DFT results

anatase-structured TiO2–GeO2 ordered as a (001) superlattice, 2+1 cation planes per period, relaxed, C2/c, ideal anatase axes a ≤ b, single-domain at 0 K, no strain relaxation under field; r2SCAN+rVV10 with PBEsol's Born charges and ε∞ (remark: this method missed its lab check); ⟨ε_s⟩: 23.2; out-of-plane static relative permittivity: 15.7; ε_s along a: 27.0; ε_b(0): 27.0; static relative permittivity along the c axis: 15.7